DFT results

[DFT-PBEsol] O6SbSr2Ta (Fm-3m, #225), under 6 GPa pressure: enthalpy relative to the R-3 structure = 107.8 meV/atom